Simulation summary

Ga3AlP4 (space group P-4m2); PBE; length of lattice vector a 3.898 Å; c lattice constant 10.99 Å
cubic SrTiO3 (space group Pm-3m), La substituting for Sr, 14.3% La; PBEsol; length of lattice vector a 3.898 Å; average bond length at the dopant site (12 nearest neighbors) 2.709 Å; relative change in mean atomic volume 0.176 %
VHfSi (space group P4/nmm); r2SCAN; length of lattice vector a 3.645 Å; c lattice constant 7.144 Å; crystal density 9.010 g/cm³; average nearest-neighbor distance 2.592 Å; minimum nearest-neighbour distance 2.537 Å; vs experimental value: a = 3.662, c = 7.135 Å (PbFCl type)
Al2WHf3C2 (space group P3m1), Si-for-C substitution (Si_C) (next to 3 Hf and 3 W), 25% Si; r2SCAN; length of lattice vector a 3.200 Å; c lattice constant 14.60 Å; average bond length at the dopant site (6 nearest neighbors) 2.600 Å; relative change in mean atomic volume 4.439 %